| Crystal | Space group | System | Method | Remark | top zone-centre optical mode [cm-1] |
|---|---|---|---|---|---|
| TiMnPt2 | No. 123 | - | PBEsol | without LO-TO splitting | 246 |
| CaZnCdSeO6 | No. 146 | - | PBEsol | without LO-TO splitting | 710 |
| Ca2InBi5 | No. 139 | - | PBEsol | without LO-TO splitting | 148 |
| Mg4CdSe2Te3 | No. 160 | - | PET-OMat-S (machine-learned potential) | without LO-TO splitting | 299 |
| Ti8Ni3Ag | P4/mmm | - | PBEsol | without LO-TO splitting | 324 |
| LaSn | Pm-3m | - | MACE-MPA-0 (machine-learned potential) | without LO-TO splitting | 95 |
| Sc4AuCu2Zn | No. 166 | - | PET-MAD-S 1.6 (machine-learned potential) | without LO-TO splitting | 228 |
| LaOsSbO6 | No. 149 | - | PBEsol | without LO-TO splitting | 685 |
| C16H6N4O4 | P21 | at 3 GPa | r2SCAN+D3(BJ) | without LO-TO splitting | 3327 |
| Na2LaSbSe4 | No. 10 | - | PET-MAD-S 1.6 (machine-learned potential) | without LO-TO splitting | 186 |
| Mn5Au3 | No. 123 | - | PBEsol | not the ground state; without LO-TO splitting | 270 |
| Sr2Ti2Sb2OF2 | No. 139 | - | PET-OMat-S (machine-learned potential) | without LO-TO splitting | 474 |